Computed values

r²SCAN ΔSCF on r²SCAN+rVV10 geometries run on clean monoclinic HfO₂(-111) slab, F atom (bonded to C; one of 2 alike) of intact adsorbed CHF3, surface concentration Γ = 0.76 nm⁻² (remark: its lab check passed, but had no case like this) finished: F 1s binding energy (referenced to the vacuum level of the adsorbate-free surface, calibrated to one measured line) = 694.19 eV